Simulation summary

[rMS-RPBEl] Si4GeC3 (space group #215), (001) plane strained biaxially by -1.6%: volume = 13 Å³ per atom